Calculated properties

Compound	Symmetry	System	Theory	Remark	Result
non-crystalline In–Ga–Zn oxide with [In]:[Ga]:[Zn] = 4:2:3	-	O atom (neighbours Ga at 1.83 Å (which has 4 O), Ga at 1.97 Å (5 O), In at 2.15 Å (6 O)), no defects, quench #1, broadening = 1 eV, energy calibrated to expt. ZnO peak	LAK with a full core hole on r2SCAN geometries	not checked against measurements; a learned potential made the glass	O K-edge XANES peak height (absolute cross section, peak 1 of 2) 1.05 Mb; O K-edge absorption cross section at the 2nd of 2 peaks 0.86 Mb
Si3Ge (P-4m2) with Ga on 4.17% of the Si sites (1.5×10²¹ cm⁻³)	-	ordered alloy, periodic array of neutral dopants, site beside 2 Si and 2 Ge, at the undoped r2SCAN lattice, site symmetry mm2, no spin-orbit coupling	TASK on r2SCAN geometries	not checked against measurements; another form is close in energy, and other methods may prefer it	Fermi level depth below the valence band maximum (undoped host, rigid-band approximation, same hole concentration) 0.479 eV; Fermi-level DOS of the undoped crystal in the rigid-band approximation (RBA) at the same hole density p 5.3e+21 per eV per cm³
C-type yttrium(III) oxide	-	Y-site Ge complexed with O-site N, charge +4, C1 symmetry, local vibrational mode: the 3rd highest of 4 found about its light atoms	PBEsol at r2SCAN's lattice	its lab check passed, but had no case like this	harmonic wavenumber ν̃ 655 cm-1
oxygen vacancy in amorphous In–Ga–O (In:Ga = 1:1)	-	180-atom model no. 7	DD-PBE0	a learned potential made the glass; not checked against measurements; corrected for the glass's own relaxation	E_CBM − ε(+2/0), each charge state in its own ground-state site 0.23 eV
gas-phase dissociative ionization e⁻ + SiCl3(dmae) → SiCl2(dmae) + Cl⁺ + 2 e⁻	-	dmae: 2-dimethylaminoethoxo	PBE0-D3(BJ)//ωB97X-D3(BJ)	not checked against measurements	0 K thermochemical limit for the reaction 17.36 eV
gaseous Si(iPr)F3	-	name: trifluoro(isopropyl)silane	PBE0-D3(BJ)//ωB97X-D3(BJ)	not checked against measurements; the ion is at best metastable	VDE (anion) 1.69 eV
the reaction SiI2(CH3)2* → SiI2CH3* + CH3* on Mo(110)	-	-	RPBE//rev-vdW-DF2	the path may rise further; it probably has a faster way to split; only an estimate, as no saddle converged; further bonds break past the saddle	intrinsic activation energy of the surface step, from the adsorbed reactant 0.08 eV; apparent activation barrier, referenced to the gas-phase reactant -0.13 eV
amorphous Si3N4 with 4.3 NH2 and 4.3 NH per nm²	-	full inhibitor layer of benzoic acid (bound by PhCOOH + NH2* → C7H5O2* + NH3), 1.16 nm² cell, 4.3 molecules per nm²	rev-vdW-DF2//r2SCAN+rVV10	r2SCAN+rVV10 missed its lab check on layers' densities and losses; one patch of a glass that a learned potential made; the slab has a lower form	mean energy of reaction per molecule -0.71 eV; reaction energy of putting back the most weakly held molecule -0.51 eV
gas-phase DEA reaction TeO2(OH) + e⁻ → TeO(OH)⁻ + O	-	-	CCSD(T)//ωB97X-D3(BJ)	not checked against measurements	0 K thermochemical limit for the reaction 0.84 eV
low-density a-InGaZnO4 model with ρ = 5.53 g·cm⁻³	-	In atom (with a share of the trapped electrons; neighbours O at 2.07, 2.21, 2.29 and 2.32 Å; nearest metal Zn at 2.80 Å; 1.55 Å from the defect) at an O vacancy (charge 0; the missing O was bonded to 2 In and 2 Zn; nearest metals In at 1.6 Å, In at 1.9 Å, Zn at 2.4 Å, Zn at 3.1 Å and Ga at 3.6 Å)	r2SCAN meta-GGA	such values missed their lab check, which had only other elements; a learned potential made the glass	¹¹⁵In NQCC (C_Q) -288 MHz; EFG asymmetry parameter η 0.43
GaN (gallium(III) nitride)	-	N-site Sb, in the q = 0 charge state	r2SCAN meta-GGA	such values missed their lab check, which had only other elements	initial-state Ga 2p core-level binding-energy shift relative to the perfect crystal, averaged over 4 atoms 2.4 Å from the defect center 0.17 eV; initial-state shift in Ga 2p core-electron binding energy (ΔCEBE) from its perfect-crystal value, for a single atom 3.2 Å from the defect center 0.19 eV
gaseous Re(OH)2⁻	-	quintet, anion of: dihydroxorhenium	ωB97X-D3(BJ)	-	ZPE correction 0.656 eV; lowest harmonic vibrational frequency 131 cm-1; largest harmonic wavenumber 3854 cm-1
one Mo atom on free-standing graphene with a divacancy whose 4 rim atoms are each terminated by one H	-	-	HSE06+rVV10 on r2SCAN+rVV10 geometries	not checked against measurements; a lower state that displaces an atom of the sheet isn't counted	cross-layer diffusion barrier from the global-minimum site 3.40 eV
hydroxylated monoclinic ZrO2 (-111) surface with a bridging OH density of 4.5 nm⁻²	-	reaction C4H9S* + H2 → BuSH + H* at a full inhibitor layer of butanethiol (bound by BuSH + OH* → C4H9S* + H2O; 3.0 per nm²), supercell area of 1.33 nm²	HSE06-D3(BJ)//r2SCAN+rVV10	r2SCAN+rVV10 missed its lab check on layers' densities and losses; the reference surface relaxed to a lower form; the surface rearranged as it relaxed	reaction energy before product desorption, relative to the separated reactants 0.74 eV; ΔEr for non-interacting reactants going to non-interacting products 2.06 eV; E_des of the gaseous product 1.32 eV
SiO2 on Si0.75Ge0.25(001) biaxially strained to the Si lattice constant	-	Si atom (bonded to 1 O at 1.68 Å and 2 Si at 2.37 to 2.41 Å; 1.4 Å from the defect's centre; 0.6 Å into the Si0.75Ge0.25 from the interface) at an O vacancy (charge 0; 0.2 Å into the Si0.75Ge0.25 from the interface) in a stack	HSE06 ΔSCF	atoms' shifts narrowly missed their lab check; one small model of the interface; the alloy is an ordered stand-in; the frozen core made Si's shifts 12% too large in test molecules	Si 2p BE shift vs. the same atom without the defect -0.67 eV
host-network oxygen near the interface of a-InGaZnO4 covered by a-SiO2	-	4.2 Å into the amorphous InGaZnO4 from interface 1, total charge +1, reaction: O-H → H on another O, sought towards the channel's middle	r2SCAN + harmonic transition-state theory	one path at one site in one model; only H's modes are counted, with one too many at the saddle; no tunnelling; not checked against measurements	reverse H/D kinetic isotope effect at 125 °C 2.6; reverse H/D kinetic isotope effect at 400 °C 1.7
enargite-type Cu3SbS4	-	r2SCAN-relaxed structure, c < b < a	r2SCAN + Boltzmann transport with a constant mean free path	this method missed its lab check; its Fermi surface is small, so slight doping could change this greatly; it has a gap, or nearly one, in some functional, so may be no metal	ordinary Hall coefficient R0 at 295 K in a weak field parallel to a (negative for electron-like carriers) -791 ×10⁻¹⁰ m³/C; low-field Hall coefficient R0 for H ∥ b at T = 295 K -753 ×10⁻¹⁰ m³/C; ordinary part of the weak-field Hall coefficient at 295 K for H//c (RH < 0 if electron-like) -1500 ×10⁻¹⁰ m³/C; directionally averaged low-field Hall coefficient R0 at T = 295 K -1010 ×10⁻¹⁰ m³/C
bare TiN(100)	-	surface Ti atom (bonded to 5 N, and to N of the adsorbate; level with the adsorbate-free surface's top heavy atom; one of 2 alike) beside intact adsorbed Hf(NMe2)4, coverage 0.86 per nm²	r2SCAN+rVV10	-	smallest bond length d(Ti–N) 2.08 Å; longest Ti–N bond length 2.17 Å; substrate–adsorbate bond distance d(Ti–N) 2.29 Å
Co at the Cu/TiN coincidence phase boundary with (111) planes facing each other and N-terminated TiN	-	1 solute per 0.66 nm², 4:3 surface unit cell match, twist angle 30°, TiN strain -2.4% and -2.4%	DFT (PBEsol)	not checked against measurements; an idealized interface, with no sites tried inside the TiN	solute segregation energy to the lowest-energy site from a substitutional site in bulk Cu (negative if bound) -0.32 eV
glassy phosphosilicate network of composition Si32P4O74 with 0.125 P atoms per Si	-	reaction P=O + H2O → P(OH)-OH of one molecule with one P=O bond, at one 1.46 Å bond picked as typical, with the attacked P bonded to 4 O, and the double bond's O to 1 P, with the molecule beside it, before it reacts	r2SCAN+rVV10	the glass is a bond-switching model	distance from the attacked P to the double bond's O 1.46 Å; separation between the P under attack and the incoming molecule's O 3.84 Å; O(molecule)–H(transferred) distance 0.97 Å; distance from the double bond's O to the transferred H 2.07 Å
gaseous ZrCl4(thf)⁺	-	doublet, cation of: tetrachloro(tetrahydrofuran)zirconium	ωB97X-D3(BJ)	-	minimum Zr–Cl distance between central atom and ligand 2.285 Å; max. central atom-ligand distance d(Zr-Cl) 2.470 Å; R_Zr–O 2.121 Å; min ∠Cl-Zr-Cl 63 °; θ_max(Cl–Zr–Cl) 122 °; minimum Cl-Zr-O angle 85 °
amorphous SiO2 with 4.1 OH/nm²	-	reaction O-H* + MoO2Cl2 → O-MoO2Cl* + HCl at a full inhibitor layer of pivalic acid (bound by tBuCOOH + OH* → C5H9O2* + H2O; 2.8 per nm²), less one molecule per cell,, supercell area of 1.45 nm²	r2SCAN+rVV10	one patch of a glass that a learned potential made; the slab has a lower form	reacting H–Cl bond distance at the saddle point 1.46 Å; reacting Mo–O bond distance at the saddle point 2.08 Å; reacting O–H bond distance at the saddle point 1.34 Å; reacting Mo–Cl bond distance at the saddle point 2.68 Å
non-crystalline In–Ga–Zn oxide with [In]:[Ga]:[Zn] = 2:1:1	-	O atom (bonded to 2 In and 2 Ga; to 1 In and 2 Ga without the defect; 3.04 Å from the defect) at an O vacancy holding one H (charge +1; as H on metal; the missing O was bonded to 1 In, 1 Ga and 2 Zn; nearest metals In at 1.9 Å, Zn at 2.0 Å, Zn at 2.1 Å, Ga at 2.2 Å and Ga at 3.6 Å)	r2SCAN meta-GGA	not checked against measurements; a learned potential made the glass; without the cell's charged background, about 0.2 eV higher per unit of positive charge; with the core hole its sign may differ	initial-state O 1s binding energy relative to the average for oxygen in the defect-free film 0.07 eV; initial-state O 1s core-level binding energy shift relative to the same atom in the defect-free structure 0.16 eV
amorphous Ga-Zn oxide (Ga:Zn = 1:5)	-	Zn atom (bonded to 4 O at 1.83 to 2.03 Å), defect-free, quenched sample 2	r2SCAN with semicore states	such values missed their lab check; a learned potential made the glass; the sign means little, as η is near 1	C_Q(⁶⁷Zn) -25.8 MHz
4H-silicon carbide	P6_3mc	C vacancy complexed with a C vacancy, 4H polytype, charge +1, spin 1/2, on the hexagonal site of C and the quasi-cubic site of C, about Cs symmetry, nucleus: Si with 4 C at 1.88 to 1.90 Å, 3.05 Å from the atom with the most spin, mean of 2 alike	PBEsol on HSE06 geometries	the isotropic part lacks core polarization	isotropic ²⁹Si hyperfine parameter A_iso -19.8 MHz; anisotropic ²⁹Si hyperfine constant b (A∥ = a + 2b) -2.36 MHz
Si (silicon)	-	Mo on a lattice site, charge -1, spin 1/2, about D2d symmetry, nucleus: Si with 3 Si at 2.35 to 2.36 Å and 1 Mo at 2.41 Å, 2.41 Å from the atom with the most spin, mean of 4 alike	DD-PBE0 on HSE06 geometries	the isotropic part lacks core polarization	isotropic ²⁹Si hyperfine parameter A_iso 37.4 MHz; anisotropic ²⁹Si hyperfine constant b (A∥ = a + 2b) 0.92 MHz
vanadium on W's site beside a vacancy of Se in free-standing monolayer 2H-WSe2	-	-	r2SCAN+rVV10	such values missed their lab check	(-2/-1) CTL above the VBM 2.19 eV; (-2/-1) CTL below the CBM -0.48 eV; charge-state transition energy E(-1/-2) on the absolute vacuum scale -3.16 eV
gas-phase reaction PtF → Pt + F	-	-	a collision-limit estimate on ωB97M-V//PBE0-D3(BJ)	not checked against measurements; spin-orbit coupling is treated only roughly; a ground state's spin is unsure	log10 k∞ (s⁻¹), upper bound, 200 °C -18.6; log10 k∞ (s⁻¹), upper bound, 300 °C -12.6; log10 k∞ (s⁻¹), upper bound, 400 °C -8.5
gas-phase ligand exchange Pt(CH3)3Cp + SiH2Cl2 → Pt(CH3)2CpCl + SiH2ClCH3	-	-	ωB97X-D3(BJ)	-	activation entropy at 298 K and 1 bar relative to the separated reactants on the singlet surface -200.6 J/(mol K); zero-point energy correction to the activation enthalpy from separated reactants (singlet pathway) 3.4 kJ/mol
SiH2CH3(ads) → CH3(ads) + SiH2(ads) on NbSi2(10-12) with Si termination	-	-	harmonic transition-state theory on r2SCAN+rVV10//rev-vdW-DF2	the same calculation in rev-vdW-DF2 missed its lab check on barriers	base-10 logarithm of the forward reaction rate constant in s⁻¹ at 200 °C 0.1; base-10 logarithm of the forward reaction rate constant in s⁻¹ at 300 °C 2.3; base-10 logarithm of the forward reaction rate constant in s⁻¹ at 400 °C 3.9; log10 kb (s⁻¹ per site, unit coverages) at 300 °C 1.2
Co–Sb pair (neutral atoms, isolated)	-	lowest-energy state found, separate α and β spatial orbitals	scalar-relativistic r2SCAN	-	⟨S²⟩ value at R = 1.3 Å 2.17; ⟨S²⟩ value at R = 1.4 Å 2.01; ⟨S²⟩ value at R = 1.5 Å 0.00; ⟨S²⟩ value at R = 1.6 Å 2.09; ⟨S²⟩ value at R = 1.8 Å 2.24; ⟨S²⟩ value at R = 2 Å 2.50
Nb2B3	Cmcm	orientation-averaged, single crystal, diffuse surface scattering (p = 0)	r2SCAN + a Boltzmann size-effect model	not checked against measurements; its bulk resistivity comes from a calculation that missed its lab check	line resistivity at 295 K (5 nm CD, aspect ratio 1) 35.2 micro-ohm cm; line resistivity at 295 K (10 nm CD, aspect ratio 1) 23.6 micro-ohm cm; line resistivity at 295 K (20 nm CD, aspect ratio 1) 17.8 micro-ohm cm; line resistivity at 295 K (50 nm CD, aspect ratio 1) 14.4 micro-ohm cm